{"compound": "MgZn4CdO6", "space_group": "P3m1", "system": "+1.6% biaxial strain in the (0001) plane, other dimensions held", "method": "GGA-PBE", "strain-induced change in total energy [meV atom⁻¹]": 5.212, "mean in-plane stress σ∥ (positive = tensile) [GPa]": 3.890}